First-principles data

At the HSE06 level, hexagonal Ti₂MoAlC₂ in P6₃mc, no. 186 shows a calculated electronic band gap of 0.00 eV. At the HSE06 level, Sr2GeO4 in Ama2 (-3% biaxial strain in the (010) plane) shows a calculated electronic band gap of 4.91 eV. At the PBEsol+DMFT level, cubic perovskite SrNiO₃ shows a calculated electronic band gap of 0.00 eV. According to HSEsol, rhombohedral Ta₂Nb₃Mn in R3̄m, no. 166 has a calculated electronic band gap of 0.00 eV. According to HSE06, YTiRu2 in P4/mmm has a calculated electronic band gap of 0.00 eV. At the HSE06 level, orthorhombic LaMn₂Ge₂ in Fmmm, no. 69 shows a calculated electronic band gap of 0.00 eV. At the HSE06 level, WAs2 in P6422 shows a calculated electronic band gap of 0.00 eV. According to PBEsol+DMFT, hexagonal Ru₂Rh in P6̄m2, no. 187 has a calculated electronic band gap of 0.00 eV. According to HISS, rhombohedral Y₆BiO₁₂ in R3̄, no. 148 (-0.8% uniaxial strain along [0001]) has a calculated electronic band gap of 0.00 eV. According to mBEEF, CuSn2 in C2/m has a calculated electronic band gap of 0.00 eV. At the PBEsol+DMFT level, rhombohedral RhCo₄ in R3̄m, no. 166 shows a calculated electronic band gap of 0.00 eV. At the HSE06 level, monoclinic TiSn₂Se₆ in C2/m, no. 12 (-3% biaxial strain in the (001) plane, other dimensions held) (remark: doubtful) shows a calculated electronic band gap of 0.30 eV. According to GW (G0W0@r2SCAN), B6NP5 in Pmm2 has a calculated electronic band gap of 1.79 eV. At the PBEsol0 level, rhombohedral In₃Ga₂P₂As₃ in R3m, no. 160 shows a calculated electronic band gap of 1.38 eV. At the HSE06 level, orthorhombic MgVO₃ in Cmcm, no. 63 (-2% uniaxial strain along [001]) shows a calculated electronic band gap of 4.11 eV. According to LDA, monoclinic Ge₂SnTeS₃ in Cm, no. 8 has a calculated electronic band gap of 0.00 eV. At the HSE06 level, hexagonal RbYO₂ in P6₃/mmc, no. 194 (on the lattice of CsYO2) shows a calculated electronic band gap of 4.55 eV. At the DD-RSH-CAM+SOC level, tetragonal LaNaOTe in P4/nmm, no. 129 (on the lattice of LaNaOSe) shows a calculated electronic band gap of 3.07 eV. At the HSE06 level, rhombohedral Cd₂AlBiO₆ in R3, no. 146 (on the lattice of Mg2AlBiO6) shows a calculated electronic band gap of 2.64 eV. At the HISS level, K2Na2TiTe4 in C222 (-2% biaxial strain in the (100) plane) shows a calculated electronic band gap of 2.34 eV. At the HSE06 level, tetragonal La₂ZnO₄ in I4/mmm, no. 139 shows a calculated electronic band gap of 2.12 eV. At the evGW0@r2SCAN level, tetragonal Zn₂GeSiN₄ in I4̄2m, no. 121 shows a calculated electronic band gap of 3.54 eV. According to HSE06, tetragonal Al₃P₂Sb in I4̄m2, no. 119 (+2% uniaxial strain along [001]) has a calculated electronic band gap of 1.46 eV. At the HISS level, MgNi2Ga in P4/mmm (remark: doubtful: it relaxed to a cell whose proportions differ from the given one's by over 8%) shows a calculated electronic band gap of 0.00 eV.